First-principles data

crystal; case; theory; calculated maximum gap around the Fermi energy [eV]; calculated energy gap between occupied and unoccupied states [eV]; observed
sodalite-type ZnO; V_O^0 defect, supercell size: 24 atoms; hybrid DFT (HSE06); 3.000; 3.000; undoped ZnO (hexagonal): band gap = 3.3 eV (4 K, direct)